[HISS] C substituting for O near the a-SiO₂/a-InGaZnO₄ interface, 1.7 Å into the amorphous InGaZnO4 from interface 1 (remark: one site in one model; one charge is only metastable; includes a wider rearrangement of the stack; an unsure charge correction; the same calculation in HSE06 missed its lab check): Fermi level above the amorphous InGaZnO₄ VBM at which charge states +4 and +3 have equal formation energy = 4.71 eV